crystal & symmetry & system & functional & remark & result \\
\hline
gaseous Co(SiCl3)(CO)4 & - & - & ωB97M-V//PBE0-D3(BJ) & - & multiplicity of the most stable spin state 1 \\
the gas-phase reaction Ag(NEtMe) → Ag + NEtMe & - & - & PBE0-D3(BJ) & not checked against measurements & bond dissociation enthalpy (BDE) at 298 K 107.4 kJ/mol; reaction entropy at 298 K and 1 bar 130 J/(mol K) \\
(01-12) surface of InF3 & - & ligand transfer F* + HCl → Cl* + HF, which hands Cl to a top In atom (originally bonded to 6 F), surface area of 1.17 nm² per cell & rev-vdW-DF2//r2SCAN+rVV10 & not checked against measurements & binding energy of the reactant on the surface before reaction (negative if bound) -0.30 eV; E_rxn, isolated reactants to isolated products -0.35 eV; reaction energy before product desorption, relative to the separated reactants -0.96 eV; E_des(product) 0.62 eV \\
ordered Hf0.5Zr0.5O2 & Pc, no. 7 & germanium at the hafnium position (Ge(Hf)), polar orthorhombic phase, Hf and Zr in alternate (001) planes, charge +1, spin 1/2, about C1 symmetry, nucleus: Zr with 7 O at 2.01 to 2.39 Å, 2.39 Å from the atom with the most spin & DD-PBE0 on HSE06 geometries & - & CQ(⁹¹Zr) -51.2 MHz; Voronoi spin population of the atom -0.005 electrons \\
a regular Ga-O bond near the interface of amorphous Al2O3 on β-Ga2O3(-201) & - & 1.8 Å into the β-Ga2O3 from interface 1, total charge 0, reaction: Ga-O + H2 → Ga-H + H-O & HISS & one path at one site in one model; the reactants have a lower arrangement; not checked against measurements & IS energy referenced to the separated reactants, neutral site and gas-phase H2 2.18 eV \\
gas-phase dissociative electron attachment e⁻ + AuMe(CNMe) → AuMe⁻ + CNMe & - & CNMe: methyl isocyanide & CCSD(T)//ωB97X-D3(BJ) & not checked against measurements & Eth (thermochemical, 0 K) 1.18 eV \\
amorphous Si3N4 bearing 4.3 NH2 groups and 4.3 NH groups per square nanometer & - & I atom (bonded to Si of the surface; accepting an H bond from N) of reacted HfI4 (split into HfI3 (on N) and I (on Si)), areal coverage of 0.86 per square nanometer & PBEsol ΔSCF on r2SCAN+rVV10 geometries & its lab check passed, but had no case like this; one small patch, and a learned potential made the glass; the surface is metastable, as it has a lower form; other products may be lower & I 3d5/2 core-level binding energy (CLBE, from the surface's pre-adsorption vacuum level, aligned to one measured peak) 623.63 eV \\
bare RuAl(110) & - & surface Ru atom (bonded to 6 Al and 4 Ru, and to S of the adsorbate; 0.1 Å above the adsorbate-free surface's top heavy atom) beside reacted BuSH (split into C4H9S (on Ru) and H (on Ru)), coverage 1.00 per nm² & RPBE ΔSCF on r2SCAN+rVV10 geometries & its lab check passed, but had no case like this; its calibration, in a metal, may not carry over; other products may be lower & Fermi-referenced Ru 3d5/2 XPS binding energy calibrated to a single measured peak 279.00 eV \\
hydroxylated α-Al2O3(0001) termination with 15.3 μ-OH/nm² & - & C atom (in C8H10O2Ru; bonded to 3 H and C; one of 2 alike) of the adsorbed product of the step Ru(dmbd)(CO)3 → Ru(dmbd)(CO)2* + CO (dmbd = 2,3-dimethylbutadiene), areal coverage of 0.73 per square nanometer & PBEsol ΔSCF on r2SCAN+rVV10 geometries & its lab check passed, but had no case like this; the product may have lower forms & C 1s core-level binding energy (CLBE, from the surface's pre-adsorption vacuum level, aligned to one measured peak) 289.81 eV \\
monoclinic gallium(III) oxide & - & Be(i) diffusion, path: the lowest for long-range travel along one line, charge +2 & hybrid DFT (HSE06) & not checked against measurements & Em 0.86 eV; migration volume (positive if pressure raises the barrier) 1.8 Å³; strain derivative of the migration barrier for biaxial strain in the (001) plane (tensile positive) -66 meV/%; strain derivative of the migration barrier for uniaxial stress along [100] (tensile strain positive) 1 meV/% \\
the reaction CH4* → CH3* + H* on Ir(211) & - & - & harmonic transition-state theory on RPBE//rev-vdW-DF2 & the reactant is unbound in this method, so this means little & lg(k_fwd/s⁻¹) at 200 °C 9.6; lg(k_fwd/s⁻¹) at 300 °C 10.0; lg(k_fwd/s⁻¹) at 400 °C 10.3 \\
atomic N adsorbed on Si(100)-(2×1), with one H on each dimer atom & - & coverage 0.85 per nm² & r2SCAN+rVV10 & the gap nearly closes, so it's sensitive to the cell and method; a bond of the surface opens & deformation energy of the surface 1.24 eV; interaction energy between the distorted adsorbate and distorted surface -5.80 eV; nonlocal dispersion contribution to the adsorption energy -0.07 eV; ΔE_ZPE on adsorption 0.09 eV; harmonic wavenumber of the highest-frequency adsorbate mode 1095 1/cm \\
CH2N* → HCN* + H* on Mo(321) & - & - & rev-vdW-DF2 & - & C-H separation at the saddle point for the dissociating bond 1.57 Å; rigid-slab imaginary frequency at the first-order saddle point, given as a positive number 1082 1/cm; q_Bader(ads) at the TS -1.46 e; ΔZPE‡ (forward) -0.17 eV \\
amorphous Ga-Zn-O with Ga:Zn = 1:1 & - & O atom (neighbours Ga at 1.85 Å (which has 4 O), Zn at 2.02 Å (4 O), Zn at 2.05 Å (4 O), Zn at 2.15 Å (5 O); 2.3 Å from the defect) at interstitial H (charge 0; as H on metal; nearest metals Zn at 1.8 Å, Zn at 1.9 Å, Ga at 2.5 Å, Ga at 3.2 Å and Zn at 3.5 Å) & DFT (r2SCAN) & a learned potential made the glass; the structure isn't a minimum in HSE06; this form is never the stable one in HSE06 & contact hyperfine parameter for O-17 -51.0 MHz; principal value of A(¹⁷O) with the smallest magnitude -21.0 MHz; ¹⁷O hyperfine tensor eigenvalue of second-largest magnitude -22.0 MHz; principal value of A(¹⁷O) with the largest magnitude -111 MHz \\
the aqueous oxidation of the Si-Ge bond of SiH2(OH)-GeH3 (a cluster model of SiGe) by peracetic acid & - & 3 further explicit waters, etchant at 1 mol/L, multistep oxidation & LC-ωPBE-D3(BJ)/SMD//B3LYP-D4 & this method missed its lab check; in ωB97M-V/SMD it lies below a neighboring minimum, so is no barrier from that side & relative Gibbs energy of TS2 (2 H transfers, 25 °C, separated reactants = 0) 61.9 kJ/mol \\
HfO2 in the antipolar Pbca structure, dual-substituted on the cation sublattice with 6.25% La and 3.12% Mo & - & zero pressure, one Hf29La2MoO64 SQS & DFT (LDA) & not checked against measurements & ΔE vs. Pca2_1 -18.6 meV per formula unit \\